Crystal, Case, Functional, Remark, Result
"Ga adatom on free-standing graphene with a H-passivated six-atom pore (one ring missing), one H on each of the 6 rim atoms", where the adatom comes to rest, r²SCAN+rVV10, this method missed its lab check, distance of the atom from the monolayer mid-plane 2.02 Å
"one gold atom on an unsupported, defect-free monolayer of 1H-WS2", at the first-order saddle point of the penetration path, r²SCAN+rVV10, -, distance of the atom from the monolayer mid-plane 0.00 Å; Bader charge on the Au atom -0.22 e; Au magnetic moment (Hirshfeld) 0.08 μB; total spin magnetic moment 1 μB; nearest-neighbour Au–S distance 2.36 Å; nearest-neighbour Au–W distance 2.42 Å
lone manganese adatom on suspended monolayer 1H-WSe2 with one W vacancy and its entire first Se coordination shell of six atoms also vacant, where the adatom comes to rest, r²SCAN+rVV10, this method missed its lab check, distance of the atom from the monolayer mid-plane 0.00 Å
"free-standing monolayer h-BN with a four-atom hole (one N and its three neighbours) whose 6 rim atoms are O-substituted, plus one adsorbed Al atom", where the adatom comes to rest, r²SCAN+rVV10, this method missed its lab check, distance of the atom from the monolayer mid-plane 1.98 Å
Xe/SiO2 (one atom on a pristine free-standing hexagonal bilayer), at the maximum of the minimum-energy path through the sheet, r²SCAN+rVV10, -, "guest–midplane distance 2.05 Å; Xe Bader charge 0.05 e; shortest distance between the guest Xe and the O atoms of the sheet 2.83 Å; shortest distance between the guest Xe and the Si atoms of the sheet 3.13 Å; pore expansion ⟨Δr∥⟩ (mean in-plane displacement of the nearest atoms, positive away from the guest) 0.13 Å; maximum displacement d_max of any atom in the sheet 0.22 Å"
one Sb atom on free-standing graphene with a Stone-Wales defect, at the first-order saddle point of the penetration path, r²SCAN+rVV10, -, distance of the atom from the monolayer mid-plane 0.13 Å; Bader charge on the Sb atom 1.67 e; Sb magnetic moment (Hirshfeld) 0.36 μB; total spin magnetic moment 1 μB; nearest-neighbour Sb–C distance 2.01 Å; energy cost of deforming the sheet 11.02 eV
"one Bi atom on free-standing monolayer 1T-HfSe2 with two Se vacancies, one in each face and as close as they can be", where it lands, r²SCAN+rVV10, this method missed its lab check, distance of the atom from the monolayer mid-plane 1.96 Å
one Bi atom on free-standing graphene with a trivacancy, where it lands, r²SCAN+rVV10, this method missed its lab check, distance of the atom from the monolayer mid-plane 1.34 Å
one phosphorus atom on defect-free free-standing single-layer hexagonal BN, at its landing spot on the sheet, r²SCAN+rVV10, -, guest–midplane distance 3.37 Å; P Bader charge 0.01 e; magnetic moment in the PAW sphere of P 1.22 μB; shortest distance between the guest P and the N atoms of the sheet 3.39 Å; shortest distance between the guest P and the B atoms of the sheet 3.61 Å; maximum displacement d_max of any atom in the sheet 0.06 Å
"one lead atom on an unsupported, defect-free monolayer of 1H-MoS2", where the adatom comes to rest, r²SCAN+rVV10, this method missed its lab check, distance of the atom from the monolayer mid-plane 4.18 Å
"single Ni adatom on suspended graphene containing a H-passivated divacancy, one H on each of its 4 edge atoms", at its most stable site, r²SCAN+rVV10, -, distance of the atom from the monolayer mid-plane 0.26 Å; Bader charge on the Ni atom 0.59 e; Ni magnetic moment (Hirshfeld) 0.00 μB; total spin magnetic moment 0 μB; nearest-neighbour Ni–H distance 1.64 Å; nearest-neighbour Ni–C distance 1.92 Å
"one Ni atom on suspended single-layer 1T-PtS2 with a closest-spaced pair of V_S, one per face", at the first-order saddle point of the penetration path, r²SCAN+rVV10, -, distance of the atom from the monolayer mid-plane 1.59 Å; Bader charge on the Ni atom 0.56 e; Ni magnetic moment (Hirshfeld) 1.06 μB; total spin magnetic moment 2 μB; nearest-neighbour Ni–Pt distance 2.41 Å; nearest-neighbour Ni–S distance 2.46 Å